Calculated properties

LaZr4Se8 (space group R-3m) by BEEF-vdW => density of states within about 0.4 eV of the Fermi level 0.456 states/eV per atom
GaZn2Pt3Zr3 (space group Amm2, orthorhombic) by SG4 => density of states within about 0.4 eV of the Fermi level 0.571 states/eV per atom
Mn4NbZr (space group F-43m, cubic), titanium atom occupying a niobium lattice site, substituted fraction x = 1/4 by N12 => density of states within about 0.4 eV of the Fermi level 1.349 states/eV per atom, spin polarisation near the Fermi level 13.54 %, net spin moment of the cell 11.03 μB, largest spin moment on one atom 0.862 μB
Pt6Ba2BGe (space group R-3m, rhombohedral), oxygen atom occupying a boron lattice site, substituted fraction x = 1/4 by HSE06 (remark: doubtful) => density of states within about 0.4 eV of the Fermi level 0.228 states/eV per atom
Ag14PdPt (space group Amm2, orthorhombic), neutral missing silver atom (site 4 of 7), 32-atom supercell by HSE06 => density of states within about 0.4 eV of the Fermi level 0.254 states/eV per atom
BiSnSc4N2 (space group P-6m2, hexagonal), oxygen atom occupying a nitrogen lattice site, substituted fraction x = 1/8 by MS-B86bl => density of states within about 0.4 eV of the Fermi level 0.452 states/eV per atom
La5SnGe2 (space group Fmmm), neutral Sn vacancy, 32-atom cell by SOGGA => density of states within about 0.4 eV of the Fermi level 1.206 states/eV per atom
MgSc2Zn (space group P4mm), neutral Mg vacancy, 32-atom cell by PBEsol => density of states within about 0.4 eV of the Fermi level 1.073 states/eV per atom